Calculated properties

With LDA, we obtain for a 5-layer stack of MoS2 in AbA CaC AbA BaB AbA stacking (sites lettered from the bottom, anions in capitals) (remark: not checked against measurements) an avg. ESP at layer 2 atoms minus avg. ESP at layer 1 atoms (bottom-up numbering) of 94.3 mV, an avg. ESP at layer 3 atoms minus avg. ESP at layer 2 atoms (bottom-up numbering) of -81.6 mV, an avg. ESP at layer 4 atoms minus avg. ESP at layer 3 atoms (bottom-up numbering) of -2.4 mV and an avg. ESP at layer 5 atoms minus avg. ESP at layer 4 atoms (bottom-up numbering) of -12.9 mV.
With HSE06 on r2SCAN+rVV10 geometries, we obtain for a 5-layer WSe2 slab with the stacking sequence AbA-BcB-CaC-AbA-BcB (site order: bottom to top, uppercase = anion) (remark: not checked against measurements) an avg. ESP at layer 2 atoms minus avg. ESP at layer 1 atoms (bottom-up numbering) of -37.1 mV, an avg. ESP at layer 3 atoms minus avg. ESP at layer 2 atoms (bottom-up numbering) of -45.8 mV, an avg. ESP at layer 4 atoms minus avg. ESP at layer 3 atoms (bottom-up numbering) of -46.2 mV and an avg. ESP at layer 5 atoms minus avg. ESP at layer 4 atoms (bottom-up numbering) of -52.2 mV.
With rev-vdW-DF2, we obtain for the AbA BaB AbA BaB AbA stacking polytype of 5-layer WS2 (site order: bottom to top, uppercase = anion) (remark: not checked against measurements) an avg. ESP at layer 2 atoms minus avg. ESP at layer 1 atoms (bottom-up numbering) of 8.1 mV, an avg. ESP at layer 3 atoms minus avg. ESP at layer 2 atoms (bottom-up numbering) of 0.1 mV, an avg. ESP at layer 4 atoms minus avg. ESP at layer 3 atoms (bottom-up numbering) of -0.1 mV and an avg. ESP at layer 5 atoms minus avg. ESP at layer 4 atoms (bottom-up numbering) of -8.1 mV.